Simulation summary

formula, space group, case, method, result
ordered In0.25Ga0.75, I4/mmm, "(100) surface, 10.2 Å film", HSE06 hybrid DFT, calculated band gap 0.0 eV
ordered K0.25Rb0.75Cl2F, I4/mmm, -, r2SCAN meta-GGA, mean electron mass 0.56 electron masses